Calculated properties

amorphous SiO2 with 4.1 OH per nm², reaction O-H* + O-PO(OMe)2* → (O)2PO(OMe)* + MeOH (later ligand exchange; following O-H* + PO(OMe)3 → O-PO(OMe)2* + MeOH; the grafted P is bonded to one O of the surface), 1.45 nm² cell by r2SCAN+rVV10 (remark: one patch of a glass that a learned potential made) => zero-point energy correction to the activation energy -0.14 eV, zero-point vibrational energy correction to the reaction energy with the products separated -0.06 eV